Ba-Cu-Sn compound BaCuSn3 (I4mm) by r²SCAN -> density of states at the Fermi level with spin-orbit coupling 0.25 per eV per atom
LaMgSn6 (P4/mmm) by r²SCAN -> density of states at the Fermi level with spin-orbit coupling 0.50 per eV per atom